DFT-r2SCAN predicts that the (10-10) Zr3PtPd2Zn3 surface (No. 189) (12.3 Å thick layer) has a mean distance to the nearest neighbour of 2.655 Å, a distance between the film's outermost nuclei of 10.61 Å and a shortest distance between two atoms of 2.591 Å.

DFT-r2SCAN predicts that the (010) MnFeGe surface (No. 59) (3.8 Å thick layer) has a mean distance to the nearest neighbour of 2.471 Å, a distance between the film's outermost nuclei of 2.417 Å and a shortest distance between two atoms of 2.370 Å.

DFT-r2SCAN predicts that the (11-20) Mg4Pt2GaSi surface (No. 187) (6.5 Å thick layer) has a mean distance to the nearest neighbour of 2.607 Å, a distance between the film's outermost nuclei of 4.736 Å and a shortest distance between two atoms of 2.333 Å.

DFT-HSE06 predicts that the (010) Mg2CdZnSe4 surface (No. 8) (10.4 Å thick layer) has a mean distance to the nearest neighbour of 2.501 Å, a distance between the film's outermost nuclei of 8.971 Å and a shortest distance between two atoms of 2.379 Å.

DFT-HSE06 predicts that the (010) Lu2Si2O7 surface (No. 14) (5.3 Å thick layer) has a mean distance to the nearest neighbour of 1.719 Å, a distance between the film's outermost nuclei of 4.110 Å and a shortest distance between two atoms of 1.611 Å.

DFT-r2SCAN gives the (010) Ca3Cu4Si2 surface (No. 12) (6.0 Å thick layer) a mean distance to the nearest neighbour of 2.522 Å, a distance between the film's outermost nuclei of 4.275 Å and a shortest distance between two atoms of 2.266 Å.

DFT-r2SCAN gives the (110) VIr2Zn surface (No. 123) (3.9 Å thick layer) a mean distance to the nearest neighbour of 2.543 Å, a distance between the film's outermost nuclei of 2.077 Å and a shortest distance between two atoms of 2.477 Å.

DFT-r2SCAN gives the (10-10) surface of MgLaAu4Zn2 (R-3m) (5.1 Å film) a mean distance to the nearest neighbour of 2.664 Å, a distance between the film's outermost nuclei of 3.989 Å and a shortest distance between two atoms of 2.528 Å.

DFT-r2SCAN predicts that the (110) surface of Zr4TiIn5 (P4/mmm) (8.7 Å film) has a mean distance to the nearest neighbour of 3.044 Å, a distance between the film's outermost nuclei of 6.904 Å and a shortest distance between two atoms of 2.843 Å.

DFT-HSE06 predicts that the (100) Sc2S2Se surface (No. 71) (7.4 Å thick layer) has a mean distance to the nearest neighbour of 2.453 Å, a distance between the film's outermost nuclei of 5.907 Å and a shortest distance between two atoms of 2.349 Å.

DFT-HSE06 predicts that the (110) surface of MgCN2 (I-42d) (15.8 Å film) (remark: doubtful: the cells may differ in a second way, such as a distortion that only some of them made, so their differences needn't come from the stated change) has a mean distance to the nearest neighbour of 1.414 Å and a distance between the film's outermost nuclei of 13.26 Å.

DFT-r2SCAN predicts that the (010) Sc6Au5Ga surface (No. 65) (21.4 Å thick layer) has a mean distance to the nearest neighbour of 2.840 Å, a distance between the film's outermost nuclei of 19.18 Å and a shortest distance between two atoms of 2.762 Å.

DFT-r2SCAN predicts that the (001) Ti2W2C3 surface (No. 12) (5.1 Å thick layer) has a mean distance to the nearest neighbour of 2.033 Å, a distance between the film's outermost nuclei of 3.397 Å and a shortest distance between two atoms of 1.950 Å.

HSE06+D3 predicts that a sheet of PtSSe (R-3m) (4 layers) has a mean distance to the nearest neighbour of 2.422 Å, a height between the outermost atoms of 19.10 Å and a mean spacing of the layers of 5.537 Å.

DFT-r2SCAN gives the (100) ZrTiGeSi3 surface (No. 5) (4.3 Å thick layer) a mean distance to the nearest neighbour of 2.484 Å, a distance between the film's outermost nuclei of 2.399 Å and a shortest distance between two atoms of 2.411 Å.

DFT-HSE06 predicts that the (001) Ag2SO3 surface (No. 14) (14.1 Å thick layer) has a mean distance to the nearest neighbour of 1.774 Å, a distance between the film's outermost nuclei of 14.13 Å and a shortest distance between two atoms of 1.472 Å.

DFT-r2SCAN predicts that the (110) TaRu3Al2 surface (No. 123) (4.3 Å thick layer) has a mean distance to the nearest neighbour of 2.554 Å, a distance between the film's outermost nuclei of 2.456 Å and a shortest distance between two atoms of 2.533 Å.

DFT-r2SCAN gives the (100) PtNi8 surface (No. 139) (11.2 Å thick layer) a mean distance to the nearest neighbour of 2.417 Å, a distance between the film's outermost nuclei of 9.809 Å and a shortest distance between two atoms of 2.328 Å.

r²SCAN+D3(BJ) gives a freestanding sheet of ScCl (No. 166) (1-layer-thick film) a mean distance to the nearest neighbour of 2.572 Å, a height between the outermost atoms of 5.723 Å and a lattice constant a of 3.501 Å.

DFT-r2SCAN predicts that the (001) LuB12 surface (No. 225) (7.4 Å thick layer) has a mean distance to the nearest neighbour of 1.744 Å, a distance between the film's outermost nuclei of 6.015 Å and a shortest distance between two atoms of 1.642 Å.

DFT-HSE06 predicts that the (110) surface of NaAlSe2 (I-42d) (4.7 Å film) has a mean distance to the nearest neighbour of 2.518 Å, a distance between the film's outermost nuclei of 2.697 Å and a shortest distance between two atoms of 2.417 Å.

DFT-r2SCAN predicts that the (100) AuCuZn2 surface (No. 59) (11.0 Å thick layer) has a mean distance to the nearest neighbour of 2.638 Å, a distance between the film's outermost nuclei of 9.034 Å and a shortest distance between two atoms of 2.616 Å.

DFT-r2SCAN predicts that the (100) YNbSi surface (No. 129) (11.9 Å thick layer) has a mean distance to the nearest neighbour of 2.762 Å, a distance between the film's outermost nuclei of 10.05 Å and a shortest distance between two atoms of 2.638 Å.

r²SCAN+D3(BJ) predicts that a sheet of CoO2 (R-3m) (4 layers) has a mean distance to the nearest neighbour of 1.852 Å, a height between the outermost atoms of 15.10 Å and a mean spacing of the layers of 4.413 Å.

DFT-r2SCAN gives the (001) NbSn surface (No. 63) (11.1 Å thick layer) a mean distance to the nearest neighbour of 2.757 Å, a distance between the film's outermost nuclei of 8.962 Å and a shortest distance between two atoms of 2.712 Å.

DFT-r2SCAN predicts that the (11-20) Ge3SeTe2 surface (No. 156) (6.1 Å thick layer) has a mean distance to the nearest neighbour of 2.577 Å, a distance between the film's outermost nuclei of 4.113 Å and a shortest distance between two atoms of 2.317 Å.

DFT-HSE06 gives the (001) surface of MgB2C2 (Pnnm) (8.3 Å film) a mean distance to the nearest neighbour of 1.637 Å, a distance between the film's outermost nuclei of 7.520 Å and a shortest distance between two atoms of 1.400 Å.

DFT-r2SCAN gives the (010) surface of ScInAl2N4 (C2/m) (6.1 Å film) a mean distance to the nearest neighbour of 1.943 Å, a distance between the film's outermost nuclei of 5.128 Å and a shortest distance between two atoms of 1.862 Å.

DFT-r2SCAN predicts that the (110) Ag2Cu3F8 surface (No. 12) (10.2 Å thick layer) has a mean distance to the nearest neighbour of 1.953 Å, a distance between the film's outermost nuclei of 8.531 Å and a shortest distance between two atoms of 1.834 Å.

DFT-r2SCAN gives the (010) Sc3In2Se6 surface (No. 12) (5.8 Å thick layer) a mean distance to the nearest neighbour of 2.685 Å, a distance between the film's outermost nuclei of 4.534 Å and a shortest distance between two atoms of 2.542 Å.

DFT-r2SCAN predicts that the (110) Nb5W3 surface (No. 123) (4.5 Å thick layer) has a mean distance to the nearest neighbour of 2.623 Å, a distance between the film's outermost nuclei of 2.268 Å and a shortest distance between two atoms of 2.617 Å.

DFT-r2SCAN predicts that the (100) surface of Ca2Ni2GaC (Immm) (4.0 Å film) has a mean distance to the nearest neighbour of 2.094 Å, a distance between the film's outermost nuclei of 3.254 Å and a shortest distance between two atoms of 1.755 Å.